Formula; Symmetry; Case; Method; Result
ZrMoSe4; P-6m2, #187; -; BEEF-vdW; calculated VBM–CBM gap 0.00 eV
CdZn3Se3Te; Cm, #8; +3% uniaxial strain along [001]; MACE-MPA-0 (machine-learned potential); min. optical phonon freq. at Γ (imag. as negative) 31.28 cm-1